DFT results

## cubic YPd₃ (110)/cubic ZnSe (110) stack
r²SCAN+rVV10 results
shortest distance across the interface: 2.52 Å
interface dipole potential step ΔV: -0.965 eV